Compound; Symmetry; Method; Result
ordered Mg₀.₂Cd₀.₂Zn₀.₆Se; Imm2; GGA-PBEsol; conduction-band effective mass 0.10 m_0
ordered Ga₁.₅Al₀.₅O₃; R3̄; MACE-MPA-0 (machine-learned potential); ΔHf -2.26 eV atom⁻¹